Computed values

- Cd₄MgTe₅ (space group I4̄): PBEsol+D3(BJ) (remark: doubtful: it includes the strain energy of another functional's geometry) enthalpy of formation -0.35 eV per atom
- Mg2SnGeN4 (space group Pmn21): r2SCAN+D3(BJ)-ATM direction-averaged optical dielectric constant 5.123, n_∞ (orientational average) 2.263